With r2SCAN+rVV10, we obtain for an antiparallel bilayer of H-WTe2 on ZrS2 midway between AbC AcA and AbC BaB stacking (sites labeled bottom to top, uppercase for anions and lowercase for cations, strained to the same lattice parameter) (remark: not checked against measurements; rough, as the gap is nearly or fully closed) an energy relative to AbC AcA stacking of 28.16 meV per unit cell, an interlayer distance between facing atomic planes of 3.392 angstrom and a potential step (top vacuum minus bottom vacuum) of 449.4 mV.